First-principles data

Within LAK, AlAsTe2 [R3m] is found to have a density of states N(E) averaged over approximately EF ± 0.2 eV of 0.302 states/eV per atom and a ⟨vF⟩ of 7.021 10⁵ m/s.

CaNi2LiZn2 [P-3m1, no. 164] was studied in LDA, where its density of states N(E) averaged over approximately EF ± 0.2 eV equals 0.473 states/eV per atom.

Within vdW-DF, α-Ti [P63/mmc] (+1.2% biaxial strain in the (10-10) plane) is found to have a density of states N(E) averaged over approximately EF ± 0.2 eV of 1.218 states/eV per atom, a ⟨vF⟩ of 2.572 10⁵ m/s, a strain energy Es of 2.899 meV per atom and an average in-plane normal stress (+ tensile, − compressive) of 2.017 GPa.

Fe2Co [Fd-3m, no. 227] was studied in PBEsol (remark: doubtful), where its density of states N(E) averaged over approximately EF ± 0.2 eV equals 1.294 states/eV per atom and its spin polarization near EF equals -29.28 %.

WNi4 [I4/mmm, no. 139] (on the lattice of WRh4) was studied in LAK, where its density of states N(E) averaged over approximately EF ± 0.2 eV equals 0.993 states/eV per atom, its spin polarization near EF equals -46.19 % and its highest spin magnetic moment among all atomic sites equals 1.019 μ_B.

Within AM05, Ti4PdAg3 [P4/mmm, no. 123] is found to have a density of states N(E) averaged over approximately EF ± 0.2 eV of 1.238 states/eV per atom.

Sr3InO [Pm-3m, no. 221] (-2% biaxial strain in the (001) plane) was studied in AM05, where its density of states N(E) averaged over approximately EF ± 0.2 eV equals 0.895 states/eV per atom and its average in-plane normal stress (+ tensile, − compressive) equals -1.043 GPa.

In4GeS3 [I4/mmm, no. 139] was studied in PBEsol, where its density of states N(E) averaged over approximately EF ± 0.2 eV equals 0.256 states/eV per atom.

Within r2SCAN, Ta5Re [P4/mmm, no. 123] is found to have a density of states N(E) averaged over approximately EF ± 0.2 eV of 0.788 states/eV per atom.

HfTaNbIr [F-43m, no. 216] was studied in HSE06, where its density of states N(E) averaged over approximately EF ± 0.2 eV equals 0.738 states/eV per atom and its ⟨vF⟩ equals 3.950 10⁵ m/s.

WNi2 [P6/mmm, no. 191] was studied in HISS, where its density of states N(E) averaged over approximately EF ± 0.2 eV equals 0.478 states/eV per atom, its ⟨vF⟩ equals 6.865 10⁵ m/s, its G_VRH equals 101.7 GPa, its isotropic Young's modulus in the Voigt–Reuss–Hill (VRH) scheme equals 273.9 GPa, its elastic stiffness constant C11 equals 468.8 GPa and its elastic stiffness constant C12 equals 256.5 GPa.

Within LDA, GeSi3C6 [Cm, no. 8] (at 15 GPa) is found to have a density of states N(E) averaged over approximately EF ± 0.2 eV of 0.162 states/eV per atom.

Within PBEsol, Ba2Rh2Si3Ge3 [C2] is found to have a density of states N(E) averaged over approximately EF ± 0.2 eV of 0.404 states/eV per atom.

Within PBEsol, Ir2PtNi [I-4m2, no. 119] (-0.75% biaxial strain in the (001) plane) is found to have a density of states N(E) averaged over approximately EF ± 0.2 eV of 1.132 states/eV per atom, a ⟨vF⟩ of 3.505 10⁵ m/s, a strain energy Es of 2.382 meV per atom and an average in-plane normal stress (+ tensile, − compressive) of -3.975 GPa.

AgInGa [Ima2, no. 46] was studied in AM05, where its density of states N(E) averaged over approximately EF ± 0.2 eV equals 0.384 states/eV per atom.

VSn2S2Se4 [P3m1] was studied in r2SCAN+rVV10, where its density of states N(E) averaged over approximately EF ± 0.2 eV equals 0.290 states/eV per atom, its spin polarization near EF equals 71.44 % and its highest spin magnetic moment among all atomic sites equals 1.475 μ_B.

Cr5Ru3 [P4/mmm] was studied in PBEsol, where its density of states N(E) averaged over approximately EF ± 0.2 eV equals 1.358 states/eV per atom.

Within HSE06, LaZnAl [Imm2] (+1% biaxial strain in the (001) plane) is found to have a density of states N(E) averaged over approximately EF ± 0.2 eV of 0.330 states/eV per atom, a strain energy Es of 1.655 meV per atom and an average in-plane normal stress (+ tensile, − compressive) of 1.182 GPa.

Within HSE06, HfNbC2 [R-3m, no. 166] (+3% biaxial strain in the (11-20) plane, other dimensions held) (remark: doubtful: the average over energy may be far from the value at the Fermi level itself, and can even change the other way) is found to have a density of states N(E) averaged over approximately EF ± 0.2 eV of 0.292 states/eV per atom.

Within LDA, AgZn4Al2 [C2/m, no. 12] (remark: doubtful) is found to have a density of states N(E) averaged over approximately EF ± 0.2 eV of 0.335 states/eV per atom.

TaCuRhZn [I-4m2] was studied in LDA (remark: doubtful: it relaxed to a cell whose proportions differ from the given one's by over 8%), where its density of states N(E) averaged over approximately EF ± 0.2 eV equals 1.127 states/eV per atom and its ⟨vF⟩ equals 1.483 10⁵ m/s.

Within r2SCAN, LiPd2Sn [Fm-3m, no. 225] is found to have a density of states N(E) averaged over approximately EF ± 0.2 eV of 0.375 states/eV per atom and a ⟨vF⟩ of 9.267 10⁵ m/s.

ScZrMo4 [F-43m] was studied in vdW-DF, where its density of states N(E) averaged over approximately EF ± 0.2 eV equals 0.762 states/eV per atom.

Within r2SCAN, MgTiPtIr [F-43m] is found to have a density of states N(E) averaged over approximately EF ± 0.2 eV of 0.635 states/eV per atom, a ⟨vF⟩ of 4.481 10⁵ m/s, an intraband plasma frequency ωp (isotropic average) of 5.029 eV and a direction-averaged ρλ of 9.740 10⁻¹⁶ Ω m².

Within BEEF-vdW, gallium(III) antimonide (GaSb) [R-3m, no. 166] (-1% uniaxial strain along [0001]) is found to have a density of states N(E) averaged over approximately EF ± 0.2 eV of 0.051 states/eV per atom, a strain energy Es of 0.844 meV per atom and a stress along the uniaxial loading direction (positive for tension) of -0.816 GPa.

TiRh5 [Cmmm, no. 65] (+1% uniaxial strain along [001]) was studied in PBEsol, where its density of states N(E) averaged over approximately EF ± 0.2 eV equals 1.077 states/eV per atom, its strain energy Es equals 1.177 meV per atom and its stress along the uniaxial loading direction (positive for tension) equals 2.733 GPa.

Within r2SCAN-L, AuInAg2 [P4mm, no. 99] is found to have a density of states N(E) averaged over approximately EF ± 0.2 eV of 0.332 states/eV per atom.

Mn3Si [P63/mmc] (on the lattice of Mn3Ge) was studied in LDA, where its density of states N(E) averaged over approximately EF ± 0.2 eV equals 1.176 states/eV per atom, its spin polarization near EF equals 30.56 % and its highest spin magnetic moment among all atomic sites equals 1.634 μ_B. As measured, unstrained Mn3Si (Heusler type, Fm-3m) has an ordered moment of 2 μB (for Mn, Mn I site, approximate).

Ni3Al2Si [P4/mmm, no. 123] was studied in LDA+SOC, where its density of states N(E) averaged over approximately EF ± 0.2 eV equals 0.330 states/eV per atom.

Within r2SCAN, Hf3NbC2N2 [P-6m2, no. 187] is found to have a density of states N(E) averaged over approximately EF ± 0.2 eV of 0.229 states/eV per atom.

Within HSE06, YTi2Ru3 [P4/mmm, no. 123] is found to have a density of states N(E) averaged over approximately EF ± 0.2 eV of 0.255 states/eV per atom, a G_VRH of 94.69 GPa, an isotropic Young's modulus in the Voigt–Reuss–Hill (VRH) scheme of 243.7 GPa, an elastic stiffness constant C11 of 381.4 GPa, an elastic stiffness constant C12 of 93.57 GPa and an elastic stiffness constant C13 of 102.2 GPa.

Within r2SCAN, Sr2NiCu [R3m, no. 160] is found to have a density of states N(E) averaged over approximately EF ± 0.2 eV of 0.743 states/eV per atom, a G_VRH of 11.21 GPa, an isotropic Young's modulus in the Voigt–Reuss–Hill (VRH) scheme of 29.43 GPa, an elastic stiffness constant C11 of 62.79 GPa, an elastic stiffness constant C12 of 23.30 GPa and an elastic stiffness constant C13 of 10.23 GPa.